When PdCo in R-3m, No. 166 is calculated with DFT (PBE), the V/N is 13 Å^3/atom.
We ran MACE-MPA-0+D3(BJ) (machine-learned potential) on TiSiO4 in F-43m and found that its V/N is 21 Å^3/atom.